* CeAg₂In Heusler compound, Pb(In) center, 1 in 8: TASK average DOS within approximately ±0.4 eV of the Fermi level 0.720 states/eV per atom, near-E$_F$ spin polarization 55.55 %, net μ$_{spin}$ per cell 7.859 μ_B, highest spin magnetic moment among all atomic sites 0.920 μ_B
* Ca3Zn2Ga9 (C2/m), Ba substituting for Ca (12-fold site), 1 in 6: r2SCAN+SOC average DOS within approximately ±0.4 eV of the Fermi level 0.326 states/eV per atom
* LiBa2AgP2 (P-6m2), (11-20) surface, 6.7 Å film: r2SCAN+D3(BJ)-ATM+SOC calculated smallest direct gap 0.860 eV
* InGa$_2$N$_2$As (#156): DFT (PBEsol) a-axis length 3.554 Å, c-axis lattice parameter 17.77 Å
* SnAt$_2$ (#186), isolated sheet, 2L: N12-SX electron effective mass 0.18 m_0
* WPtCu (#129): PET-OMat-S (machine-learned potential) mean atomic volume 14.5 Å³ per atom
* VSn$_2$Se$_6$ (#148), isolated sheet, 1-layer: DFT-LDA (remark: doubtful) work function 5.97 eV
* NaInSb (#1), neutral indium vacancy (VIn) (9-fold site), 36-atom supercell, elemental reference states: HSE06 hybrid DFT (remark: doubtful: it includes the strain energy of another functional's geometry) defect formation enthalpy ΔH$_f$ 1.39 eV
* ordered Cd$_{0.75}$Zn$_{0.25}$Se (#215), aluminum on the zinc site (AlZn), 1-in-4 replacement: PET-OMat-S (machine-learned potential) ΔE$_{sub}$ -0.06 eV
* RbAgC$_2$ (#123), (110) surface, film thickness 9.5 Å: PET-OMat-S (machine-learned potential) surface energy γ 0.10 J m⁻²
* KLiS (P63/mmc), (11-20) surface, 6.2 Å film: DFT-LDA (remark: doubtful: it includes the strain energy of another functional's geometry) surface energy γ 0.60 J m⁻²
* NaLiMnI$_2$Br$_2$ (#5): r2SCAN+rVV10 formation energy -1.50 eV/atom
* Ga$_4$Al$_2$N$_5$P (#8), neutral gallium vacancy (VGa) (site 1 of 4), simulation box of 36 atoms: r2SCAN meta-GGA (remark: doubtful) net μ$_{spin}$ per cell 1.076 μ_B
* Hg3Zn4Te7 (Cm), Ga substituting for Zn (site 3 of 4), 25% Ga: EV93 calculated largest spacing between adjacent energy levels near the Fermi level 0.213 eV, calculated electronic gap between occupied and empty levels 0.000 eV
* MgLa2Zn4Si3 (C222): r2SCAN meta-GGA average DOS within approximately ±0.4 eV of the Fermi level 0.302 states/eV per atom
* Ti$_8$GaC$_4$ (#87), neutral carbon interstitial (C$_{i}$), 26-atom supercell, elemental reference states: r2SCAN meta-GGA defect formation enthalpy ΔH$_f$ -0.57 eV
* La$_2$Cu$_3$ZnAl$_4$ (#115), neutral copper on the aluminum site (CuAl) (site 1 of 3), simulation box of 30 atoms: r2SCAN meta-GGA average DOS within approximately ±0.4 eV of the Fermi level 0.559 states/eV per atom
* AgBSe$_2$, (110) thin film, around 8 Å in thickness, indices relative to the ordered structure's axes: DFT-LDA IP 5.44 eV
* Sc$_2$HfIr$_9$ (#123), platinum on the iridium site (PtIr) (site 1 of 4), 1-in-18 replacement: vdW-DF2 (remark: doubtful: it includes the strain energy of another functional's geometry) ΔE$_{sub}$ -0.24 eV
* Zn$_2$InAl$_3$O$_8$ (#1), titanium on the aluminum site (TiAl) (site 3 of 3), 1-in-6 replacement: DFT (PBEsol) ΔE$_{sub}$ 1.35 eV
* KAgZrF$_6$ (#149): HSE06 hybrid DFT calculated largest spacing between adjacent energy levels near the Fermi level 5.391 eV, calculated electronic gap between occupied and empty levels 5.391 eV
* V$_3$Mo$_3$Al (#2), (010) surface, film thickness 11.3 Å: HSE12 work function 4.10 eV
* CuGa$_2$Te$_4$, (101) thin film, ≈10-Å-thick layer with the outermost Te substituted by Se, indices in the ordered crystal's lattice basis: HSE06 hybrid DFT calculated E$_{gap}$ 0.00 eV
* Ag$_2$ZnSiS$_4$ (#5): PET-MAD-S 1.6+D3(BJ) (machine-learned potential) mean atomic volume 20.4 Å³ per atom
* In4SnTe5 (I4/mmm), (110) surface, 12.4 Å film: r2SCAN+SOC (remark: doubtful: it includes the strain energy of another functional's geometry) surface energy γ 0.19 J m⁻²
* Ba$_4$Au$_3$Al (#25), neutral aluminum on the gold site (AlAu) (site 2 of 3), simulation box of 32 atoms: optPBE-vdW average DOS within approximately ±0.4 eV of the Fermi level 0.840 states/eV per atom
* ZrTi$_2$N$_3$ (#164), neutral zirconium vacancy (VZr), 48-atom supercell, elemental reference states: DFT (PBEsol) defect formation enthalpy ΔH$_f$ 3.22 eV
* TiNiAl2, (001) film, about 12 Å thick (on the ordered crystal's own axes), with Ge for the outermost Al: DFT (PBEsol) mean NN distance 2.398 Å, distance between the outermost atomic planes 11.72 Å, minimum distance d$_{min}$ from a substitution site to any atom in the rest of the slab 2.422 Å
* CuBi (#51), isolated sheet, 1-layer: HSE06+D3(BJ) calculated E$_{gap}$ 0.00 eV [measured: bulk CuBi (phase not stated): band gap 0 eV (a metal, no gap)]
* SrH2S2 (P-3m1), neutral Sr vacancy, 45-atom cell: r2SCAN+rVV10 net μ$_{spin}$ per cell 2 μ_B
* CaMgSb (#139), (100) surface, film thickness 4.4 Å: DFT (PBEsol) EA 3.28 eV
* YFBr$_2$ (#194), isolated sheet, 2L: r2SCAN+D3(BJ) IP 7.84 eV